First-principles data

## gas-phase reaction S(OEt)2 → S(OH)(OEt) + C2H4
transition-state theory on ωB97M-V results
remark: not checked against measurements
log10 of the high-pressure rate constant in s⁻¹ (200 °C): -13.6
log10 of the high-pressure rate constant in s⁻¹ (300 °C): -8.8
log10 of the high-pressure rate constant in s⁻¹ (400 °C): -5.4

## gas-phase reaction Al(OEt)3 → AlH(OEt)2 + MeCHO
transition-state theory on ωB97M-V//PBE0-D3(BJ) results
remark: not checked against measurements; the saddle lies below the separated products
log10 of the high-pressure rate constant in s⁻¹ (200 °C): -4.9
log10 of the high-pressure rate constant in s⁻¹ (300 °C): -1.6
log10 of the high-pressure rate constant in s⁻¹ (400 °C): 0.7

## gas-phase reaction GaMe2(OMe) → GaHMe2 + HCHO
transition-state theory on ωB97M-V//PBE0-D3(BJ) results
remark: not checked against measurements; the saddle lies below the separated products
log10 of the high-pressure rate constant in s⁻¹ (200 °C): -3.8
log10 of the high-pressure rate constant in s⁻¹ (300 °C): -0.8
log10 of the high-pressure rate constant in s⁻¹ (400 °C): 1.3

## gas-phase reaction SbH2(NiPr2) → SbH3 + iPrN=CMe2
transition-state theory on ωB97M(2)//PBE0-D3(BJ) results
remark: not checked against measurements
log10 of the high-pressure rate constant in s⁻¹ (200 °C): -16.2
log10 of the high-pressure rate constant in s⁻¹ (300 °C): -11.0
log10 of the high-pressure rate constant in s⁻¹ (400 °C): -7.4

## gas-phase reaction TiCl3(O2CH) → TiHCl3 + CO2
transition-state theory on CCSD(T)//PBE0-D3(BJ) results
remark: not checked against measurements
log10 of the high-pressure rate constant in s⁻¹ (200 °C): -4.4
log10 of the high-pressure rate constant in s⁻¹ (300 °C): -1.3
log10 of the high-pressure rate constant in s⁻¹ (400 °C): 0.9

## the gas-phase reaction Ti(OEt)4 → TiH(OEt)3 + MeCHO
transition-state theory on r2SCAN-D4//PBE0-D3(BJ) results
remark: not checked against measurements; the saddle lies below the separated products
log10 of the high-pressure rate constant in s⁻¹ (200 °C): -9.9
log10 of the high-pressure rate constant in s⁻¹ (300 °C): -5.8
log10 of the high-pressure rate constant in s⁻¹ (400 °C): -2.9

## gas-phase reaction AsH2(NMe2) → AsH3 + MeN=CH2
transition-state theory on ωB97M-V//PBE0-D3(BJ) results
remark: not checked against measurements
log10 of the high-pressure rate constant in s⁻¹ (200 °C): -24.3
log10 of the high-pressure rate constant in s⁻¹ (300 °C): -17.7
log10 of the high-pressure rate constant in s⁻¹ (400 °C): -13.1

## the gas-phase reaction Lu(OtBu)3 → Lu(OH)(OtBu)2 + Me2C=CH2
transition-state theory on PBE0-D3(BJ) results
remark: not checked against measurements
log10 of the high-pressure rate constant in s⁻¹ (200 °C): -16.7
log10 of the high-pressure rate constant in s⁻¹ (300 °C): -11.5
log10 of the high-pressure rate constant in s⁻¹ (400 °C): -7.8

## gas-phase reaction SnMe3(NiPr2) → SnMe3(NHiPr) + propene
transition-state theory on r2SCAN-D4//PBE0-D3(BJ) results
remark: not checked against measurements
log10 of the high-pressure rate constant in s⁻¹ (200 °C): -13.9
log10 of the high-pressure rate constant in s⁻¹ (300 °C): -9.2
log10 of the high-pressure rate constant in s⁻¹ (400 °C): -5.8

## gas-phase reaction Ti(NMe2)(OMe)3 → TiH(OMe)3 + MeN=CH2
transition-state theory on r2SCAN-D4//PBE0-D3(BJ) results
remark: not checked against measurements; the saddle lies below the separated products
log10 of the high-pressure rate constant in s⁻¹ (200 °C): -8.4
log10 of the high-pressure rate constant in s⁻¹ (300 °C): -4.7
log10 of the high-pressure rate constant in s⁻¹ (400 °C): -2.0

## the gas-phase reaction SiHCl3 → SiCl2 + HCl
transition-state theory on r2SCAN-D4//PBE0-D3(BJ) results
remark: not checked against measurements
log10 of the high-pressure rate constant in s⁻¹ (200 °C): -15.5
log10 of the high-pressure rate constant in s⁻¹ (300 °C): -10.3
log10 of the high-pressure rate constant in s⁻¹ (400 °C): -6.7

## gas-phase reaction GaH2(NMe2) → GaH3 + MeN=CH2
transition-state theory on ωB97M-V//PBE0-D3(BJ) results
remark: not checked against measurements
log10 of the high-pressure rate constant in s⁻¹ (200 °C): -4.7
log10 of the high-pressure rate constant in s⁻¹ (300 °C): -1.5
log10 of the high-pressure rate constant in s⁻¹ (400 °C): 0.7

## gas-phase reaction AsH2(OtBu) → AsH2(OH) + Me2C=CH2
transition-state theory on ωB97M-V//PBE0-D3(BJ) results
remark: not checked against measurements
log10 of the high-pressure rate constant in s⁻¹ (200 °C): -11.9
log10 of the high-pressure rate constant in s⁻¹ (300 °C): -7.4
log10 of the high-pressure rate constant in s⁻¹ (400 °C): -4.1

## gas-phase reaction MoO2HBr → MoO2 + HBr
transition-state theory on r2SCAN-D4//PBE0-D3(BJ) results
remark: not checked against measurements; the saddle lies below the separated products; the products need a change of spin
log10 of the high-pressure rate constant in s⁻¹ (200 °C): -18.2
log10 of the high-pressure rate constant in s⁻¹ (300 °C): -12.0
log10 of the high-pressure rate constant in s⁻¹ (400 °C): -7.7

## the gas-phase reaction Hf(NiPr2)(OMe)3 → HfH(OMe)3 + iPrN=CMe2
transition-state theory on ωB97M(2)//PBE0-D3(BJ) results
remark: not checked against measurements; the saddle lies below the separated products
log10 of the high-pressure rate constant in s⁻¹ (200 °C): -5.7
log10 of the high-pressure rate constant in s⁻¹ (300 °C): -2.4
log10 of the high-pressure rate constant in s⁻¹ (400 °C): 0.0

## gas-phase reaction BiH2(NHMe) → BiH + MeNH2
transition-state theory on r2SCAN-D4//PBE0-D3(BJ) results
remark: not checked against measurements; the products need a change of spin
log10 of the high-pressure rate constant in s⁻¹ (200 °C): -2.0
log10 of the high-pressure rate constant in s⁻¹ (300 °C): 0.7
log10 of the high-pressure rate constant in s⁻¹ (400 °C): 2.6